| Formula | Symmetry | Theory | Remark | Energy of mixing from Pt3Ga and Pd3Ga in the Pm-3m structure [meV/atom] |
|---|---|---|---|---|
| Ga2PtPd5 | I4/mmm | WC | doubtful: it includes the strain energy of another functional's geometry | -3.143 |